DFT results

With HSE06, corrected for spin-orbit coupling, we obtain for HgIn2Te4 in I-42m a calculated minimum direct band gap of 0.91 eV. Experiment gives it a band gap of 0.9 eV (defect stannite, single crystal, 300 K, direct, E perpendicular to c, electroreflectance).

With SCAN, we obtain for AlV4S8 in F-43m a formation energy from the elements of -1.2 eV per atom.